Q: What does GGA-PBEsol give for a B substitutional on C (next to 4 Si) in ordered Ge$_{0.5}$SiSn$_{0.5}$C (space group Pmm2) (1 in every 8 substituted)?
A: The ΔE$_{sub}$ is 0.36 eV.

Task: estimate the r2SCAN meta-GGA result for a Cd substitutional on Nb (3-fold site) in hexagonal perovskite Ba$_5$Nb$_4$O$_{15}$ (1 in every 4 substituted).
Answer: ΔE$_{sub}$ 11.46 eV

Q: What does r2SCAN meta-GGA give for a W substitutional on Ta in TaNi$_9$Sb$_2$ (space group P4/mmm) (1 in every 4 substituted)?
A: The ΔE$_{sub}$ is 1.46 eV.

Task: estimate the r2SCAN+SOC result for a Ga substitutional on Hg in Cu$_2$HgSnS$_2$Te$_2$ (space group Fmm2) (1 in every 4 substituted) (remark: doubtful: it includes the strain energy of another functional's geometry).
Answer: ΔE$_{sub}$ -0.43 eV

Q: What does r2SCAN meta-GGA give for a B substitutional on N in MnN (space group I4/mmm) (1 in every 16 substituted)?
A: The ΔE$_{sub}$ is 2.11 eV.

Q: What does r2SCAN meta-GGA give for a Fe substitutional on Zn in Zn$_2$SiO$_4$ phase II (1 in every 12 substituted)?
A: The ΔE$_{sub}$ is 0.97 eV.

Task: estimate the r2SCAN+SOC result for a Si substitutional on Ga in Ba$_2$GaSn$_6$ (space group Fm-3m) (1 in every 4 substituted).
Answer: ΔE$_{sub}$ 1.03 eV

Q: What does HSE06 hybrid DFT give for a Pt substitutional on Ir in Ir$_2$S$_3$ (space group Pbcn) (1 in every 16 substituted)?
A: The ΔE$_{sub}$ is 1.43 eV.

Task: estimate the r2SCAN meta-GGA result for H substituting for O (6-fold site) in CsNaTiO3 (space group Cmcm) (1 in 18).
Answer: ΔE$_{sub}$ 5.38 eV

Q: What does PET-OMAD-S (machine-learned potential) give for a Sn substitutional on Mg in Ba$_3$MgO (space group Pm-3m) (1 in every 8 substituted)?
A: The ΔE$_{sub}$ is -1.86 eV.

Task: estimate the r2SCAN meta-GGA result for a Ga substitutional on Si (site 1 of 2) in keatite (SiO$_2$) (1 in every 12 substituted).
Answer: ΔE$_{sub}$ 6.04 eV

Q: What does WC give for K substituting for Rb in RbMo3S3 (space group P63/m) (1 in 4) (remark: doubtful: it includes the strain energy of another functional's geometry)?
A: The ΔE$_{sub}$ is 0.14 eV.

Q: What does r2SCAN meta-GGA give for an As substitutional on Te (site 1 of 2) in ordered Y$_2$Si$_{0.5}$Ge$_{0.5}$Te (space group P2/m) (1 in every 8 substituted)?
A: The ΔE$_{sub}$ is 0.72 eV.

Task: estimate the HSE06 hybrid DFT result for a Sn substitutional on Ga (site 4 of 4) in ordered GaAs$_{0.5}$Sb$_{0.5}$ (space group P1) (1 in every 16 substituted) (remark: doubtful).
Answer: ΔE$_{sub}$ 1.40 eV

Q: What does PET-OMAD-S (machine-learned potential) give for a Pt substitutional on Cu in AgCu$_2$Ga$_2$ (space group P4/mbm) (1 in every 12 substituted)?
A: The ΔE$_{sub}$ is -1.18 eV.

Task: estimate the HSE06 hybrid DFT result for a Zr substitutional on Sr in tetragonal SrTiO$_3$ (1 in every 8 substituted) (remark: doubtful: it includes the strain energy of another functional's geometry).
Answer: ΔE$_{sub}$ 3.02 eV

Task: estimate the HSE06 hybrid DFT result for a Hf substitutional on Nb in NbS (space group P-3m1) (1 in every 18 substituted).
Answer: ΔE$_{sub}$ -0.96 eV

Q: What does SevenNet-0 (machine-learned potential) give for a Zn substitutional on Ge in ScFeGe (space group I4/mmm) (1 in every 10 substituted) (remark: doubtful: it relaxed to a cell whose proportions differ from the given one's by over 8%)?
A: The ΔE$_{sub}$ is 0.99 eV.

Q: What does r2SCAN meta-GGA give for an Au substitutional on Ge in Fe$_{13}$Ge$_3$ (space group Pm-3m) (1 in every 6 substituted)?
A: The ΔE$_{sub}$ is 0.74 eV.

Q: What does PET-OMat-S (machine-learned potential) give for a Si substitutional on Al (site 2 of 3) in ordered In$_{0.5}$Al$_{0.5}$N (space group Cm) (1 in every 8 substituted)?
A: The ΔE$_{sub}$ is 1.13 eV.

Task: estimate the DFT-LDA result for C substituting for N (next to 3 Mg and 3 Mo) in MgZnMo2N4 (space group P-3m1) (1 in 16) (remark: doubtful: it includes the strain energy of another functional's geometry).
Answer: ΔE$_{sub}$ 3.29 eV

Q: What does MS-B86bl give for a Ni substitutional on Mg in Mg$_2$GeO$_4$ (space group I4$_1$/amd) (1 in every 8 substituted) (remark: doubtful: it includes the strain energy of another functional's geometry)?
A: The ΔE$_{sub}$ is 3.64 eV.

Q: What does r2SCAN meta-GGA give for a P substitutional on N in PdCu$_3$N (space group Pm-3m) (1 in every 7 substituted)?
A: The ΔE$_{sub}$ is -0.03 eV.

Q: What does HSE06 hybrid DFT give for a Cl substitutional on S in NaCNS (space group Pnma) (1 in every 8 substituted)?
A: The ΔE$_{sub}$ is 1.37 eV.